Calculated properties

compound, symmetry, functional, remark, highest optical phonon frequency at Γ [cm^-1]
BaSr2F7, No. 12, r2SCAN meta-GGA, has imaginary modes; without LO-TO splitting, 333